Calculated properties

compound, symmetry, system, theory, remark, result
InH2F, P4/mmm, +1.5% uniaxial strain along [001], PET-OMat-S (machine-learned potential), -, "energy relative to the unstrained cell 2.276 meV/atom; uniaxial stress, positive in tension 3.051 GPa"
beta-NbNO, -, "+3% uniaxial strain along [001], other dimensions held", PET-MAD-S 1.6 (machine-learned potential), -, "energy relative to the unstrained cell 13.45 meV/atom; uniaxial stress, positive in tension 12.81 GPa"
GaAlAsSb, R3m, +2% uniaxial strain along [0001], DFT-LDA, -, "energy relative to the unstrained cell 3.397 meV/atom; uniaxial stress, positive in tension 2.254 GPa"
IrPtSi2, Pmc21, +1.8% shear strain between [010] and [100], PET-MAD-S 1.6 (machine-learned potential), -, energy relative to the unstrained cell 1.849 meV/atom; shear stress 2.248 GPa
MgNi3O4, R-3m, -1.2% biaxial strain in the (11-20) plane, PET-OMat-S (machine-learned potential), -, "energy relative to the unstrained cell 2.661 meV/atom; mean in-plane stress, positive in tension -3.867 GPa"
W4S3Se5, P3m1, +1% biaxial strain in the (0001) plane, PET-OMat-S+D3(BJ) (machine-learned potential), -, "energy relative to the unstrained cell 2.848 meV/atom; mean in-plane stress, positive in tension 2.368 GPa"
WMoS4, P-6m2, -1% biaxial strain in the (0001) plane, GFN1-xTB (tight binding), doubtful: it relaxed to a cell whose proportions differ from the given one's by over 8%, "energy relative to the unstrained cell 2.345 meV/atom; mean in-plane stress, positive in tension -2.215 GPa"
TiTaNbCo9, P4mm, +0.8% biaxial strain in the (001) plane, PET-OMAD-S (machine-learned potential), -, "energy relative to the unstrained cell 1.421 meV/atom; mean in-plane stress, positive in tension 2.507 GPa"